DFT results

SnInAg$_6$ [P4/mmm, no. 123], -2% uniaxial strain parallel to [001] by DFT-PBEsol -> V/N 17.9 Å³/atom
B27 titanium monosilicide, biaxially strained by +2.4% in the (100) plane by PET-OMAD-S (machine-learned potential) -> E$_{strain}$ 14.58 meV per atom, mean in-plane stress σ$_∥$ (positive = tensile) 6.456 GPa
Mo3ReS8 [Pmm2], -0.8% biaxial strain in the (010) plane by r2SCAN+D3(BJ) -> density of states within about 0.4 eV of the Fermi energy 0.239 states/eV per atom, E$_{strain}$ 1.670 meV per atom, mean in-plane stress σ$_∥$ (positive = tensile) -1.864 GPa
Zn4ZrSb2As2 [P4/mmm] by MACE-MPA-0 (machine-learned potential) -> G$_{Hill}$ 17.93 GPa, aggregate Young's modulus Y (VRH) 48.90 GPa, C11 78.93 GPa, C12 36.03 GPa, C13 54.30 GPa, C33 113.4 GPa
ordered Bi$_2$Te$_{1.5}$Se$_{1.5}$, free-standing 2D crystal, isotropic in-plane strain of +0.75% by MACE-MPA-0 (machine-learned potential) -> E$_{strain}$ 0.784 meV per atom, average in-plane stress (tensile positive) 0.507 N/m
CuSrP [P6$_3$/mmc, no. 194] by SevenNet-l3i5 (machine-learned potential) -> V/N 21.0 Å³/atom
GaPO$_4$ (gallium phosphate) [I$\bar{4}$, no. 82] by DFT-PBEsol -> static dielectric constant κ 4.7; vs measured: GaPO4 (P3121): static permittivity = 6.1 (along a, constant stress)
HfSr$_2$GeO$_6$ [Fm$\bar{3}$m, no. 225] by DFT-PBEsol -> static dielectric constant κ 30.6
La2NF2Br [P-6m2] by HSE06@PBE (remark: doubtful) -> theoretical minimum direct energy gap 4.849 eV
GaAl2As3 [P3m1] by PBEsol+D3(BJ) -> theoretical minimum direct energy gap 1.234 eV
NaPb2ReO6 [Fm-3m] by DFT-PBEsol -> theoretical minimum direct energy gap 1.387 eV
MoZr$_3$N$_4$ [Cmmm, no. 65] by DFT (r2SCAN) -> V/N 11.6 Å³/atom